DFT results

AlAgZn [P-6m2] / HSE06 hybrid DFT (remark: doubtful) / mean Fermi velocity 10.28 10⁵ m/s
TaAgCu2 [P4/mmm] / PET-OMat-S (machine-learned potential) / shear modulus (Hill average) 42.21 GPa / Young's modulus (Hill average) 114.9 GPa / elastic constant C11 203.3 GPa / elastic constant C12 93.63 GPa / elastic constant C13 120.8 GPa / elastic constant C33 168.5 GPa
Cs2Au2TiS4 [C222] / PET-MAD-S 1.6 (machine-learned potential) / bulk modulus 31 GPa
W4C3 [Cmmm] / vdW-DF2 (remark: doubtful: it includes the strain energy of another functional's geometry) / energy of formation 0.1 eV/atom
LiZrRuAs [F-43m] / DFT (PBEsol) / volume 15 Å³/atom
InAsO4 (indium(III) arsenate) [Cmcm] / PET-OMat-S+D3(BJ) (machine-learned potential) / shear modulus (Hill average) 43.06 GPa / Young's modulus (Hill average) 109.8 GPa / Poisson's ratio (Hill average) 0.276 / longitudinal speed of sound in a polycrystal 5.147 km/s / transverse speed of sound in a polycrystal 2.865 km/s / elastic Debye temperature 400.1 K
Y2Pt3NiAl2 [P3m1] / PET-OMat-S (machine-learned potential) (remark: without LO-TO splitting) / top optical phonon 303 cm-1
CaCu2Zn2B [P4/mmm] / r2SCAN meta-GGA / volume 15 Å³/atom